First-principles data

Cu$_{5}$AuSn$_{2}$ (space group Amm2), $\mathrm{As_{Sn}}$ (site 2 of 2), 25% As; BLYP; DOS within ~0.4 eV of E$_{F}$ 0.286 states/eV per atom
Hf6RuGa2 (space group P-62m), Pb substituting for Ga, 1 in 6; PBEsol; DOS within ~0.4 eV of E$_{F}$ 0.918 states/eV per atom
YPt$_{2}$Al (space group R-3m); PBEsol; DOS within ~0.4 eV of E$_{F}$ 0.462 states/eV per atom
La$_{2}$AuGa$_{7}$ (space group P-4m2), $\mathrm{C_{i}}^{0}$, 30-atom cell; SOGGA; DOS within ~0.4 eV of E$_{F}$ 0.318 states/eV per atom
FeIr$_{2}$ (space group P-3m1); HSE06; DOS within ~0.4 eV of E$_{F}$ 0.706 states/eV per atom; DOS spin polarization near E$_{F}$ -4.20 %; highest spin moment of any atom 3.429 μ_B
MgPt$_{7}$ (space group Fm-3m); r2SCAN; DOS within ~0.4 eV of E$_{F}$ 0.982 states/eV per atom
Ba$_{2}$ZnGa$_{4}$Ge$_{3}$ (space group P-4m2); HSE06; DOS within ~0.4 eV of E$_{F}$ 0.234 states/eV per atom
MgLa$_{2}$Zn$_{4}$In$_{3}$ (space group C222), $\mathrm{Pb_{In}}$ (4-fold site), 1 in 9; SG4; DOS within ~0.4 eV of E$_{F}$ 0.375 states/eV per atom
Ru$_{2}$CoAgAl$_{4}$ (space group R-3m), $\mathrm{Ru_{Ag}}^{0}$, 32-atom cell; r2SCAN; DOS within ~0.4 eV of E$_{F}$ 0.256 states/eV per atom
Ge7Si4C (space group Cm); PBEsol; DOS within ~0.4 eV of E$_{F}$ 0.097 states/eV per atom
PtNiSi (space group P4/nmm), $\mathrm{Ge_{Si}}$, 1 in 8; BEEF-vdW; DOS within ~0.4 eV of E$_{F}$ 0.210 states/eV per atom
BaPt$_{2}$Sb$_{2}$ (space group C2/m); PBEsol; DOS within ~0.4 eV of E$_{F}$ 0.502 states/eV per atom
Ti$_{2}$OF$_{5}$ (space group Imm2); PBEsol; DOS within ~0.4 eV of E$_{F}$ 0.449 states/eV per atom; DOS spin polarization near E$_{F}$ 55.60 %; highest spin moment of any atom 0.372 μ_B
Sc$_{4}$NS (space group C2/m), $\mathrm{Cl_{N}}$, 1 in 6; vdW-DF2; DOS within ~0.4 eV of E$_{F}$ 0.782 states/eV per atom
Cu$_{3}$AsS$_{4}$ (space group P-43m), $\mathrm{C_{S}}$, 1 in 16; BEEF-vdW; DOS within ~0.4 eV of E$_{F}$ 0.419 states/eV per atom
Sr$_{2}$IrPtSn$_{4}$ (space group Amm2); PBEsol; DOS within ~0.4 eV of E$_{F}$ 0.393 states/eV per atom; modulus of rigidity (Hill average) 31.79 GPa; Hill-averaged Young's modulus 82.12 GPa; ν (Hill average) 0.292; polycrystalline longitudinal sound velocity 3.471 km s⁻¹; transverse elastic wave velocity in the polycrystal 1.882 km s⁻¹